Calculated properties

crystal, symmetry, system, functional, remark, result
AgAlSiO4, "I-4, no. 82", -, LDA, -, computed largest spacing between adjacent energy levels near the Fermi level 2.194 eV; computed energy separation between the highest filled and lowest empty states 2.194 eV
LiLa2FeO6, R-3, "Ga substituting for Fe, 1 in 4", PBEsol, not the ground state; doubtful, substitutional energy 2.15 eV
Ti3RhCo2Ir6, "P2/m, no. 10", -, LDA, -, DOS near E_F (about ±0.4 eV) 0.912 states/eV per atom
BaRhO6I, P312, "neutral Rh interstitial, 27-atom cell", PBEsol, doubtful, computed largest spacing between adjacent energy levels near the Fermi level 0.609 eV